Zr6AuAg [Pm-3] / EAM (force field) / lowest optical-branch frequency at the BZ center (negative for an imaginary mode) 49.86 cm^-1
Sc2In3AlN6 [Cmmm, #65] / PBEsol / transverse acoustic velocity v_T in polycrystalline form 4.263 km s⁻¹ / Debye temperature Θ_D from the average sound velocity 624.3 K
HgZn4Se2Te3 [R3m, #160] / rev-vdW-DF2 (remark: doubtful: the gap is so narrow that the bands may be crossed or inverted) / calculated minimum direct energy gap 0.103 eV
LaSeCl [F-43m, #216] / SevenNet-0+D3(BJ) (machine-learned potential) / VRH shear modulus G 10.22 GPa / Young's modulus (Voigt–Reuss–Hill average) 29.03 GPa / elastic stiffness c11 103.5 GPa / elastic stiffness c12 39.54 GPa / elastic stiffness c44 3.55 GPa / Poisson's ratio (Voigt–Reuss–Hill average) 0.420
GaAl4P3As2 [R3m, #160] / MVS / harmonic mean of the directional hole effective masses 0.359 m0
PbMg3SeTe3 [Pmm2, #25] / r2SCAN+rVV10 / electron effective mass 0.46 m0
MgHg2Zn2Se5 [I-4m2, #119] / r2SCAN / electron effective mass 0.08 m0
YPd [Cmcm], +2.4% uniaxial strain along [010], other dimensions held / TPSS / DOS within ~0.2 eV of E_F 0.710 states/eV per atom / Fermi velocity averaged over the Fermi surface 4.623 10⁵ m/s